First-principles data

Calculations on Ti$_2$NbTaCo$_4$Si$_4$ (Pmm2, No. 25) with HSE06 yield a N(E) within ~0.4 eV of E$_F$ of 0.453 states/eV per atom. Calculations on La$_3$BiIn$_4$O$_{12}$ (lanthanum bismuth indium oxide) (Pm, No. 6) with LDA yield a ΔH$_f$ of -2.44 eV atom⁻¹. With MEAM (force field), we obtain for Co$_5$Cu intermetallic (P$\bar{6}$m2, No. 187) (remark: without LO-TO splitting) a top zone-centre optical mode of 267 cm^-1. With r2SCAN, we obtain for platinum diselenide (PtSe$_2$) (Pa$\bar{3}$, No. 205) an incompressibility of 123 GPa. With PBEsol, we obtain for the point defect V$_\text{Li}^{0}$ in lithium borohydride (LiBH$_4$) (Ama2, No. 40) (48-atom cell) (remark: doubtful) a total spin magnetic moment of the cell of 0.333 Bohr magnetons and a maximum local spin moment of 0.022 Bohr magnetons. Calculations on the point defect F$_\text{N}$ (site 4 of 4) in Mo$_7$RuN$_8$ (molybdenum ruthenium nitride) (P3m1, No. 156) (1 in 16) with PBEsol yield a N(E) within ~0.4 eV of E$_F$ of 0.467 states/eV per atom. Calculations on the (11$\bar{2}$0) face of Ba$_2$AgCu intermetallic (R3m, No. 160) (6.9 Å film) with PBEsol yield a N(E) within ~0.2 eV of E$_F$ of 0.792 states/eV per atom. With PBEsol, we obtain for KRbCl$_4$F$_2$ (P4/mmm, No. 123) a cell volume per atom of 25.4 Å3/atom.